First-principles data

Calculations on SrYAuSe3 (Cmcm) with r²SCAN+rVV10 yield a field gradient Vzz (Au) of 10.1 ×10²¹ V/m², a field gradient's asymmetry (Au) of 0.81, a quadrupole coupling size (Au) of 133 MHz and a highest NQR line (Au) of 73.5 MHz.
With r²SCAN+SOC, we obtain for Y3FeIn3Ge2 (P-62m) an orbital moments (spins along c, Y) of -0.006 μB and an orbital moments (spins along c, Fe) of 0.065 μB.
Calculations on Ba2CaRhO6 (Fm-3m) with r²SCAN+SOC yield an orbital moments (spins along c, Rh) of 0.011 μB, an orbital moments (spins along c, O) of 0.006 μB, an orbital moments (spins along a, Rh) of 0.012 μB and an orbital moments (spins along a, O) of 0.006 μB.
Calculations on a neutral ruthenium monovacancy (V_Ru) in GaRuO4 (P2_1/c) (Ru-rich limit) with r²SCAN (remark: ends as Ga on Ru's site, 4.6 Å from a vacancy of Ga) yield a defect formation energy of 6.8 eV.
Calculations on Na2PtC2 (P-3m1) with r²SCAN shifted to the HSE06 gap yield an onset of direct absorption at 10 per μm of 1.51 eV and a direct absorption at 589 nm of 19 per μm.
Calculations on Zn2V3O8 (P1) with r²SCAN+U yield a nearest neighbours (V–O) of 1.75 Å and a nearest neighbours (Zn–O) of 1.93 Å.
Calculations on Na4OsH6 (R-3c) (calculated at 300 K) with r²SCAN yield a four phonon percent of heat carrying phonons scattering of 17.
With r²SCAN, we obtain for Sr4Zr3TiO12 (P-1) (calculated at 300 K) a four phonon percent of heat carrying phonons scattering of 19 and a tunnelling percent of conductivity of 46.
Calculations on Cr5As (C2/m) with r²SCAN+SOC yield a magnetic anisotropy constant of 0.062 MJ/m³ and a magnetic anisotropy energy of 0.0065 meV per magnetic atom.
With r²SCAN+SOC, we obtain for Bi3InTe6 (R3m) (remark: The undoped crystal's own electrons and holes change the coefficient by 10 μV/K or more up to 10¹⁹ per cm³ at 300 K, up to 10²⁰ at 600 K and up to 10²⁰ at 900 K, and the second set's often at heavier doping and lower temperature too. Those values, of which some even have their sign reversed, hang on the gap, and on giving electrons and holes the same relaxation time. r2SCAN usually makes a gap too narrow. HSE06 gives these bands a gap of 0.03 eV) a undoped conductivity over relaxation time (c, 900 K) of 1.3 ×10¹⁸ per Ω m s.
Calculations on TaV5S2 (Immm) with r²SCAN+SOC yield a magnetic anisotropy constant of 0.039 MJ/m³ and a magnetic anisotropy energy of 0.0067 meV per magnetic atom.
With r²SCAN, we obtain for AgAu2 (P-3m1) a field gradient Vzz (Au) of -2.50 ×10²¹ V/m², a field gradient's asymmetry (Au) of 0.00, a quadrupole coupling size (Au) of 33.1 MHz and a highest NQR line (Au) of 16.5 MHz.